1. Mg5V4O9 (Immm): r2SCAN largest atomic moment 2.12 μB, magnetisation 0.00 T, lead of parallel spins over the best other order -295 meV per magnetic atom
2. EuPdAg4 (R3m): r2SCAN (remark: the magnetic order is undecided) largest atomic moment 6.81 μB, magnetisation 0.00 T, size of the spin polarisation at Fermi level 0.0 %, lead of parallel spins over the best other order -1 meV per magnetic atom
3. CeGdPt (Pnma): r2SCAN largest atomic moment 7.15 μB, magnetisation 0.00 T, size of the spin polarisation at Fermi level 0.0 %, lead of parallel spins over the best other order -3 meV per magnetic atom
4. NiPtGe2O6 (Cmmm): r2SCAN+U (remark: the magnetic order is undecided) largest atomic moment 1.70 μB, magnetisation 0.00 T, size of the spin polarisation at Fermi level 0.0 %, lead of parallel spins over the best other order -2.2 meV per magnetic atom
5. Mn2FeGe3 (Cmmm): r2SCAN largest atomic moment 2.44 μB, magnetisation 0.81 T, size of the spin polarisation at Fermi level 7 %, lead of parallel spins over the best other order 8 meV per magnetic atom
6. MnFe3Si2 (P-3m1): PBE largest atomic moment 2.45 μB, magnetisation 0.54 T, size of the spin polarisation at Fermi level 99 %, lead of parallel spins over the best other order 8 meV per magnetic atom
7. Na2Fe3O6 (C2/m): r2SCAN+U+rVV10 largest atomic moment 3.95 μB, magnetisation 0.37 T, lead of parallel spins over the best other order -6 meV per magnetic atom
8. Y2MgRu3 (R-3m): r2SCAN largest atomic moment 0.83 μB, magnetisation 0.21 T, size of the spin polarisation at Fermi level 4 %, lead of parallel spins over the best other order 2 meV per magnetic atom